Computed values

A surface Rh atom (bonded to 9 Rh, and to Ru of the adsorbate; level with the adsorbate-free surface's top heavy atom; one of 2 alike) beside intact adsorbed Ru(EtCp)2 on bare Rh(111) (coverage 1.01 per nm²) was studied in r2SCAN on r2SCAN+rVV10 geometries (remark: partly dissociated, with a bond stretched by over 18%), where its Q_Bader of Rh (ground state) equals -0.10 e and its Bader charge on core-ionised Rh, counting the hole's positive charge equals -0.21 e.